DFT results

- TiP-type HfAs: r2SCAN meta-GGA phonon energy at which the cumulative resistivity at 77 K reaches 50% of its total 12 meV
- La2Rh2Au in #65: PBEsol+SOC phonon energy at which the cumulative resistivity at 77 K reaches 50% of its total 7.7 meV
- Ba2Nb5O9 in #123: r2SCAN meta-GGA phonon energy at which the cumulative resistivity at 77 K reaches 50% of its total 23 meV
- titanium diarsenide in #58: r2SCAN meta-GGA phonon energy at which the cumulative resistivity at 77 K reaches 50% of its total 17 meV